| Compound | Space group | System | Theory | Remark | Result |
|---|---|---|---|---|---|
| monoclinic NiPtGe2 | P21/m, #11 | gold substituting for platinum, doped with 25% gold | HISS | - | average DOS within approximately ±0.4 eV of the Fermi level 0.246 states/eV per atom |
| 3R-CuLaO2 | - | selenium substituting for oxygen, site fraction 1/16 | GW (G0W0 from PBEsol) | - | calculated width of the largest electronic gap close to E_F 3.352 eV; calculated energy separation between the highest filled and lowest empty states 3.352 eV |
| monoclinic Zr2Hf3N4 | C2/m, #12 | - | PET-OMAD-S (machine-learned potential) | - | compression modulus 211 GPa |
| orthorhombic Au4TiMg | Cmmm, #65 | - | PBEsol+DMFT | - | calculated band gap E_g 0.0 eV |
| Pt4Ti | - | thin film exposing the (001) face, roughly 14 angstroms thick, using the ordered phase's crystallographic axes, outermost platinum atoms replaced by iridium | r2SCAN meta-GGA | - | average DOS within approximately ±0.2 eV of the Fermi level 0.797 states/eV per atom |
| Y3O | R-3c | - | r2SCAN meta-GGA | - | average DOS within approximately ±0.4 eV of the Fermi level 0.997 states/eV per atom |
| (11-20)-oriented rhombohedral Ni2Y2Se surface | R-3m, #166 | 7.8 Å thick layer | HSE06 hybrid DFT | doubtful: it includes the strain energy of another functional's geometry | specific surface energy 1.2 J m-2 |
| (001)-oriented monoclinic RhLaGe surface | C2/m, #12 | 5.2 Å thick layer | HSE06 hybrid DFT | doubtful: it includes the strain energy of another functional's geometry | specific surface energy 0.8 J m-2 |
| (11-20)-oriented hexagonal ZnCuHf surface | P-6m2, #187 | 12.8 Å thick layer | DFT (PBEsol) | - | average DOS within approximately ±0.2 eV of the Fermi level 0.805 states/eV per atom |
| (110)-oriented orthorhombic Ni5Pt2Mn3 surface | Pmmm, #47 | 8.4 Å thick layer | r2SCAN meta-GGA | - | net magnetic moment μ 1.7 μ_B/atom |
| ZrS3 | - | Cl substituting for S (3-fold site) in a sheet, 4.17% Cl | vdW-DF2 | doubtful | total spin magnetic moment of the cell 0.333 μB; maximum spin magnetic moment on a single atom 0.133 μB |
| (001)-oriented monoclinic V2CaO6 surface | C2/c, #15 | 11.1 Å thick layer | HSE06 hybrid DFT | - | specific surface energy 0.6 J m-2 |